Computed values

[MACE-MPA-0 (machine-learned potential)] strontium arsenide (SrAs) in Immm, neutral vacant As site, strontium-rich, 32 atoms/cell: defect formation energy = -0.3 eV
[DFT-PBEsol] Y2SiSe in P4/mmm, neutral vacant Y site (next to 2 Se and 4 Si), 32-atom supercell, referenced to the pure elements: defect formation energy = 5.1 eV
[r²SCAN+SOC] Ti2RhPtCu2Al2 in P-4m2, neutral vacant Cu site (site 2 of 2), 32-atom supercell, referenced to the pure elements: defect formation energy = 0.4 eV
[GAM] niobium tungsten molybdenum selenide (NbWMo2Se8) in Imm2, neutral vacant Se site (site 4 of 4), 24-atom supercell, referenced to the pure elements (remark: doubtful: it includes the strain energy of another functional's geometry): defect formation energy = 2.0 eV